Simulation summary

Compound	Space group	System	Method	Remark	Result
rhombohedral Ag3NiAl4	No. 146	same cell size and shape as Pt3NiAl4	DFT (PBE)	-	D(E) averaged from about 0.2 eV below to about 0.2 eV above E_F 0.244 states/eV per atom
orthorhombic BaPbZr2O6	No. 25	under uniaxial strain of -0.5% in the [010] direction	HSE06@PBE	-	calculated minimum direct energy gap 5.093 eV
rhombohedral InGaO3	No. 155	+1% (0001) biaxial strain	DFT-LDA	doubtful	orientationally averaged effective hole mass (harmonic average) 2.251 mₑ
tetragonal Ba2ZrHfO6	No. 123	-	DFT (PBE)	-	heat of formation -3.30 eV per atom
tetragonal silicon carbide	No. 119	+1% (001) biaxial strain	r2SCAN meta-GGA	-	D(E) averaged from about 0.2 eV below to about 0.2 eV above E_F 0.245 states/eV per atom; ⟨σ_∥⟩ (tension positive) 1.090 GPa
hcp Pb	P63/mmc	-	DFT (PBE)	-	ab-plane ρ × λ 9.500 10⁻¹⁶ Ω m²; ρλ along the c-axis 8.309 10⁻¹⁶ Ω m²
tetragonal K2HCl	No. 127	-	DFT (PBEsol)	-	calculated electronic band gap 3.20 eV
BaPbHf2O6	Pmm2	-	MACE-MPA-0 (machine-learned potential)	-	average volume per atom 14.8 Å³ per atom
tetragonal Cs2K4Mn2O5	No. 136	-	PBE+U	-	heat of formation -1.53 eV per atom
trigonal MoIr	No. 164	same cell size and shape as RuIr	DFT (PBE)	-	D(E) averaged from about 0.2 eV below to about 0.2 eV above E_F 0.815 states/eV per atom; average v_F 4.824 10⁵ m/s
orthorhombic TiV2NbSi4	No. 25	-	SCAN	-	calculated electronic band gap 0.00 eV
hexagonal trititanium aluminide	No. 194	sheared by +2.4% between the [0001] and [1-100] axes	r2SCAN meta-GGA	-	average distance from each atom to its closest neighbor 2.805 angstrom; distance from titanium to the closest atom in its first coordination shell 2.804 angstrom; distance from Ti to its farthest first-shell neighbor 2.944 angstrom
trigonal Ti4In2BO	No. 164	-	DFT (PBEsol)	-	electronic density of states at the Fermi level N(E_F) 0.566 states/eV per atom
Fe2CoNi	R-3m	-	EAM (force field)	-	average volume per atom 11.3 Å³ per atom
tetragonal EuIrGe3	No. 107	-	PET-OMat-S (machine-learned potential)	-	average volume per atom 20.3 Å³ per atom
monoclinic Fe3Pt2Pd3Ag4	No. 10	-	PET-OMat-S (machine-learned potential)	not the ground state	bulk modulus K 139 GPa